compound & symmetry & theory & spin-phonon shift at Γ [cm⁻¹] & lowest optical vibration at Γ in either order [cm⁻¹] \\
\hline
CuMn$_2$P$_2$N$_5$ & Cmc2$_1$, No. 36 & r2SCAN+rVV10 & 31 & 78 \\